Calculated properties

## beta-gallium oxide [C2/m], S–vacancy defect pair (S_O–V_O), at O sites with 3 Ga neighbors (average 1.91 Å) and 3 Ga neighbors (average 1.87 Å), spin moment 1 μB in the +1 charge state and 0 μB in the 0 charge state, with the +1 charge state in a metastable structure
DD-r²SCAN results
remark: one charge is never the lowest (negative U); the host also self-traps holes; such barriers missed their lab check, and real ones can be far lower
Marcus capture barrier (hole capture at charge 0): 0.42 eV